formula & symmetry & case & theory & result \\
\hline
Na$_{2}$InGaGe$_{4}$ (sodium indium gallium germanide) & Cc & temperature: 600, bands: hse06, carriers: holes, doping: 19 & AMSET without the carriers' screening of phonons (r2SCAN's bands fitted to HSE06's, with spin-orbit coupling) & AMSET thermopower at 600 K for 10¹⁹ cm⁻³ hole doping 426 μV K⁻¹; maximum p-type power factor at 600 K from AMSET 70.7 μW/(cm K²); maximum p-type power factor along the best axis at 600 K from AMSET 103.0 μW/(cm K²); p-type power factor anisotropy at 600 K (AMSET, best-axis peak over worst-axis value at the same doping) 6.9; maximum p-type thermoelectric figure of merit at 600 K (assumed κ$_{L}$) 1.73 \\
intermetallic KAu$_{11}$Ga$_{20}$ & P$\bar{3}$m1 & - & r2SCAN+rVV10 & charge-current spin polarization P$_{j}$ (majority spin positive) 0.00 %; r.m.s. velocity on the Fermi surface 8.37 10⁵ m/s; minimum plasma frequency over all directions 0.88 eV; product of bulk resistivity and electron mean free path 18.6 10⁻¹⁶ Ω m²; ρ$_{0λ}$ along the optimal transport axis 12.6 10⁻¹⁶ Ω m²; ρλ figure of merit along the least favorable axis 415.9 10⁻¹⁶ Ω m² \\
MgTiSb2O8 & Cmm2 & (100) facet & r²SCAN & ionization potential (IP) 7.74 eV \\
CsNdW$_{2}$O$_{8}$ (cesium neodymium tungsten oxide) & C2/c & - & r²SCAN & E$_{form}$ -2.74 eV atom⁻¹ \\